Computed values

| crystal | case | method | remark | result |
|---|---|---|---|---|
| aqueous-phase ligand exchange equilibrium [Ru(NH₃)(H₂O)₅]³⁺ + NH₃ ⇄ [Ru(NH₃)₂(H₂O)₄]³⁺ + H₂O | - | r2SCAN-D4/SMD//B3LYP-D4 with 12 explicit outer waters | the same calculation in ωB97M-V/SMD missed its lab check; the method's mean absolute error on like measurements is 1.9 log units | log stability constant (log₁₀ K) at 25 °C 7.2 |
| formation of [Cu(CH₃S)(H₂O)₄]⁺ from [Cu(H₂O)₆]²⁺ and CH₃S⁻ with release of 2 H₂O in aqueous solution | ligand, in any protonation state: methanethiolate | ωB97M-V/SMD//B3LYP-D4 with no outer waters | this method missed its lab check; the method's mean absolute error on like measurements is 8.1 log units | log stability constant (log₁₀ K) at 25 °C 20.6; standard Gibbs free energy of reaction at 25 °C -117.5 kJ mol⁻¹ |
| complexation reaction [Co(H₂O)₆]³⁺ + C₂O₄²⁻ = [Co(C₂O₄)(H₂O)₄]⁺ + 2 H₂O in water | ligand, in any protonation state: oxalate | r2SCAN-D4/SMD//B3LYP-D4 with no outer waters | the same calculation in ωB97M-V/SMD missed its lab check; the method's mean absolute error on like measurements is 8.8 log units | log stability constant (log₁₀ K) at 25 °C 32.3 |
| aqueous-phase complex formation step [AuCl₂(H₂O)₂]⁺ + Cl⁻ ⇄ [AuCl₃(H₂O)] + H₂O | - | r2SCAN-D4/SMD//B3LYP-D4 with 12 explicit outer waters | the same calculation in ωB97M-V/SMD missed its lab check; the method's mean absolute error on like measurements is 1.9 log units | log stability constant (log₁₀ K) at 25 °C 2.6 |
| [In(H₂O)₆]3+ + C₅HF₆O₂- = [In(C₅HF₆O₂)(H₂O)₄]2+ + 2 H₂O (aqueous) | ligand, in any protonation state: hexafluoroacetylacetonate | ωB97M-V/SMD//B3LYP-D4 with no outer waters | this method missed its lab check; the method's mean absolute error on like measurements is 8.1 log units | log stability constant (log₁₀ K) at 25 °C 7.8; standard Gibbs free energy of reaction at 25 °C -44.4 kJ mol⁻¹ |
| aqueous equilibrium [Au(H2O)2]⁺ + C2O4²⁻ ⇌ [Au(C2O4)(H2O)]⁻ + H2O | ligand, in any protonation state: oxalate | ωB97M-V/SMD//B3LYP-D4 with 12 explicit outer waters | this method missed its lab check; the method's mean absolute error on like measurements is 1.8 log units | log stability constant (log₁₀ K) at 25 °C 4.0; standard Gibbs free energy of reaction at 25 °C -22.6 kJ mol⁻¹ |
| [Bi(H₂O)₈]3+ + CH₂N₅- = [Bi(CH₃N₅)(OH)(H₂O)₄]2+ + 3 H₂O (aqueous) | ligand, in any protonation state: 5-aminotetrazolate | r2SCAN-D4/SMD//B3LYP-D4 with 12 explicit outer waters | the same calculation in ωB97M-V/SMD missed its lab check; the method's mean absolute error on like measurements is 1.9 log units | log stability constant (log₁₀ K) at 25 °C 3.4 |
| the aqueous equilibrium [Sc(H2O)7]³⁺ + C2H4NO2⁻ ⇌ [Sc(C2H5NO2)(OH)(H2O)4]²⁺ + 2 H2O | ligand, in any protonation state: glycinate | ωB97M-V/C-PCM//B3LYP-D4 with no outer waters | the same calculation in ωB97M-V/SMD missed its lab check | log stability constant (log₁₀ K) at 25 °C 29.0 |
| the aqueous equilibrium [Cu(H2O)4]⁺ + N2H4 ⇌ [Cu(N2H4)(H2O)3]⁺ + H2O | ligand, in any protonation state: hydrazine | ωB97M-V/SMD//B3LYP-D4 with 12 explicit outer waters | this method missed its lab check; the method's mean absolute error on like measurements is 1.8 log units | log stability constant (log₁₀ K) at 25 °C 5.9; standard Gibbs free energy of reaction at 25 °C -33.5 kJ mol⁻¹ |
| aqueous-phase equilibrium with reactants [Cu(H₂O)₄]⁺ + C₂H₇NO and products [Cu(C₂H₇NO)(H₂O)]⁺ + 3 H₂O | ligand, in any protonation state: ethanolamine | r2SCAN-D4/SMD//B3LYP-D4 with 12 explicit outer waters | the same calculation in ωB97M-V/SMD missed its lab check; the method's mean absolute error on like measurements is 1.9 log units | log stability constant (log₁₀ K) at 25 °C 4.4 |
| aqueous-phase ligand substitution step [Zn(H₂O)₆]²⁺ + C₃H₄N₂ ⇄ [Zn(C₃H₄N₂)(H₂O)₅]²⁺ + H₂O | ligand, in any protonation state: pyrazole | r2SCAN-D4/SMD//B3LYP-D4 with no outer waters | the same calculation in ωB97M-V/SMD missed its lab check; the method's mean absolute error on like measurements is 8.8 log units | log stability constant (log₁₀ K) at 25 °C 1.6 |
| the aqueous equilibrium [Hg(H2O)6]²⁺ + C6H4N3⁻ ⇌ [Hg(C6H5N3)(OH)(H2O)]⁺ + 4 H2O | ligand, in any protonation state: benzotriazole | ωB97M-V/SMD//B3LYP-D4 with 12 explicit outer waters | this method missed its lab check; the method's mean absolute error on like measurements is 1.8 log units | log stability constant (log₁₀ K) at 25 °C 8.4; standard Gibbs free energy of reaction at 25 °C -48.2 kJ mol⁻¹ |